We ran r²SCANh on stannite Cu₂ZnGeS₄ (remark: without LO-TO splitting) and found that its highest zone-center phonon frequency is 385 cm⁻¹.

When ZnAlAsS [R3m] is calculated with r²SCANh (remark: without LO-TO splitting), the highest zone-center phonon frequency is 413 cm⁻¹.

We ran r²SCAN+U on monoclinic Fe₂P₃O₁₀ [P2₁/m] (remark: without LO-TO splitting) and found that its highest zone-center phonon frequency is 1187 cm⁻¹.

When monoclinic Pb₂Ti₃O₈ [C2/m] is calculated with r²SCAN+rVV10 (remark: without LO-TO splitting), the highest zone-center phonon frequency is 684 cm⁻¹.

When orthorhombic Al₂VO₅ [Cmcm] is calculated with r²SCAN+U (remark: without LO-TO splitting), the highest zone-center phonon frequency is 912 cm⁻¹.

We ran r²SCAN+D4 on rhombohedral GeCl [R3̄m] (remark: without LO-TO splitting) and found that its highest zone-center phonon frequency is 422 cm⁻¹.

When monoclinic Cu₂SiSe₃ [Cc] is calculated with r²SCAN+D4 (remark: without LO-TO splitting), the highest zone-center phonon frequency is 435 cm⁻¹.

We ran r²SCAN+rVV10 on monoclinic InTeS [P2₁/c] (remark: without LO-TO splitting) and found that its highest zone-center phonon frequency is 322 cm⁻¹.